First-principles data

rutile magnesium fluoride
functional: PBEsol
density: 3.166 g/cc
mean nearest-neighbour (NN) spacing: 1.984 Å
lattice parameter a: 4.625 Å
c lattice constant: 3.055 Å
mean distance between the magnesium site and the 6 closest atoms: 1.993 Å
experiment: density = 3.15 g/cm³ (sellaite, specific gravity), a = 4.64, c = 3.06 Å (rutile)

Hg3Zn4Se7 (R3)
functional: HSE06
density: 6.550 g/cc
mean nearest-neighbour (NN) spacing: 2.511 Å
lattice parameter a: 11.03 Å
c lattice constant: 10.22 Å
mean distance between the mercury site and the 4 closest atoms: 2.660 Å

Rb₇LiO₄ (P-43m, #215)
functional: HSE06
density: 3.825 g/cc
mean nearest-neighbour (NN) spacing: 2.826 Å
lattice parameter a: 6.623 Å
average distance from Li to its 4 nearest neighbors: 2.737 Å
average distance from Rb to its 4 nearest neighbors: 2.889 Å

Cs₅AuO₂S (P4/mmm, #123)
functional: HSE06
density: 4.617 g/cc
mean nearest-neighbour (NN) spacing: 2.721 Å
lattice parameter a: 5.867 Å
c lattice constant: 9.671 Å
mean distance between the sulfur site and the 12 closest atoms: 3.927 Å

Pd₅ZnAs (P4/mmm, #123)
functional: r2SCAN
density: 10.37 g/cc
mean nearest-neighbour (NN) spacing: 2.567 Å
lattice parameter a: 3.959 Å
c lattice constant: 6.866 Å
mean distance between the arsenic site and the 8 closest atoms: 2.491 Å

TaNb₃Ru₄ (Imm2, #44)
functional: r2SCAN
density: 11.38 g/cc
mean nearest-neighbour (NN) spacing: 2.703 Å
lattice parameter a: 6.068 Å
b-axis length: 6.775 Å
c lattice constant: 6.135 Å
average distance from Ta to its 14 nearest neighbors: 2.926 Å

HfNbCSb (P63mc)
functional: r2SCAN
density: 10.11 g/cc
mean nearest-neighbour (NN) spacing: 2.418 Å
lattice parameter a: 3.423 Å
c lattice constant: 13.12 Å
mean distance between the niobium site and the 3 closest atoms: 2.265 Å

SrSnS₂ (Cm, #8)
functional: HSE06
density: 4.181 g/cc
mean nearest-neighbour (NN) spacing: 2.714 Å
lattice parameter a: 6.001 Å
b-axis length: 5.948 Å
c lattice constant: 6.022 Å
cell angle beta (conventional cell): 91.73 °

CaPb4Se4S (I4/m)
functional: r2SCAN
density: 7.126 g/cc
mean nearest-neighbour (NN) spacing: 2.970 Å
lattice parameter a: 9.637 Å
c lattice constant: 6.106 Å
average distance from S to its 6 nearest neighbors: 3.004 Å
average distance from Se to its 6 nearest neighbors: 3.062 Å

CaMn₂Sb₂ (P2₁/m, #11)
functional: PBEsol
density: 6.276 g/cc
mean nearest-neighbour (NN) spacing: 2.644 Å
lattice parameter a: 7.093 Å
b-axis length: 4.092 Å
c lattice constant: 7.178 Å
cell angle beta (conventional cell): 91.89 °

Ti4PtAg (P4/mmm)
functional: r2SCAN
density: 8.247 g/cc
mean nearest-neighbour (NN) spacing: 2.768 Å
lattice parameter a: 3.075 Å
c lattice constant: 10.53 Å
mean distance between the platinum site and the 12 closest atoms: 2.837 Å

Sr₂AlFeO₆ (Fm-3m, #225)
functional: r2SCAN
remark: not the ground state
density: 5.481 g/cc
mean nearest-neighbour (NN) spacing: 2.026 Å
lattice parameter a: 7.542 Å
average distance from Fe to its 6 nearest neighbors: 1.860 Å
average distance from Al to its 6 nearest neighbors: 1.911 Å

Y2B2O4SeS (Cm)
functional: HSE06
density: 3.278 g/cc
mean nearest-neighbour (NN) spacing: 1.813 Å
lattice parameter a: 16.57 Å
b-axis length: 5.507 Å
c lattice constant: 4.157 Å
cell angle beta (conventional cell): 90.08 °

magnesium metastannate (R-3c, #167)
functional: PBEsol
density: 5.507 g/cc
mean nearest-neighbour (NN) spacing: 1.981 Å
lattice parameter a: 5.373 Å
c lattice constant: 13.82 Å
mean distance between the magnesium site and the 3 closest atoms: 1.960 Å

Ag₂CS₃ (P2₁/m, #11)
functional: r2SCAN
density: 4.283 g/cc
mean nearest-neighbour (NN) spacing: 1.949 Å
lattice parameter a: 4.049 Å
b-axis length: 11.24 Å
c lattice constant: 5.590 Å
cell angle beta (conventional cell): 99.27 °

SrCaAgBi (F-43m, #216)
functional: r2SCAN
density: 6.121 g/cc
mean nearest-neighbour (NN) spacing: 3.396 Å
lattice parameter a: 7.843 Å
mean distance between the bismuth site and the 8 closest atoms: 3.396 Å